ordered Ge0.5Si0.5C in #187, +0.75% [11-20]/[0001] shear strain | HSE06@PBE | theoretical band gap Eg 2.09 eV
LiIS3 in #173 | PBE0 | theoretical band gap Eg 3.25 eV
zinc-blende ZnS in F-43m | DFT (PBE) | theoretical band gap Eg 2.24 eV [observed: band gap = 3.8 eV (cubic, single crystal)]
BeZn2S2Se in #156 | HSE06@PBE | theoretical band gap Eg 3.13 eV
ordered Al0.5Ga0.5Sb in #115 | hybrid DFT (HSE06) | theoretical band gap Eg 1.01 eV
AlBN2 in #160, ε_[0001] = -0.5%, uniaxial | PBE0@PBE | theoretical band gap Eg 5.14 eV
NaCl-type CsF | DFT (PBEsol) | theoretical band gap Eg 5.36 eV [observed: band gap = 10.0 eV]
C in Fd-3m, +1.6% biaxial strain in the (001) plane | GW (G0W0 from PBE) | theoretical band gap Eg 4.90 eV [observed: unstrained C (diamond, Fd-3m): band gap = 5.47 eV (300 K)]